Simulation summary

## (11-20)-oriented Sn2GeSeTe2 surface (space group P3m1, No. 156), 8.7 Å film
DFT-HSE06 results
computed energy band gap: 1.11 eV